According to HSE06+D3(BJ), Pt3Sn2S5Se5 (space group P3m1, trigonal) (pressure: 2 GPa) has a calculated smallest direct gap of 1.480 eV.